DFT (r2SCAN) run on an O vacancy with added N near the interface of amorphous Al2O3 on amorphous InGa3Zn2O8, 0.3 Å into the amorphous InGa3Zn2O8 from interface 1 (remark: one site in one model; the glass itself may hold the carrier; includes a wider rearrangement of the stack; the same calculation in HSE06 missed its lab check) finished: +2/0 trap level above the valence band edge of amorphous InGa3Zn2O8 = 1.17 eV
TASK run on O vacancy with 2 added H atoms near the amorphous HfO2/amorphous InGa3Zn2O8 interface, depth in a-InGa3Zn2O8 = 2.5 Å, relative to interface 1 (remark: one site in one model; a metastable level in HSE06; the glass itself may hold the carrier; the same calculation in HSE06 missed its lab check) finished: +1/0 trap level above the valence band edge of amorphous InGa3Zn2O8 = 2.20 eV